ZrSnTe (P4/nmm) / PBEsol + spin-orbit coupling / electrical resistivity at 300 K 36.0 μΩ cm
Pt₄MgLa (F4̄3m, cubic) / r2SCAN / electrical resistivity at 300 K 33.0 μΩ cm
In₂Cu₄TiSc (P4/mmm, tetragonal) / r2SCAN / electrical resistivity at 300 K 15.0 μΩ cm
BaSrCuGeSi2 (Fmmm) / r2SCAN / electrical resistivity at 300 K 66.0 μΩ cm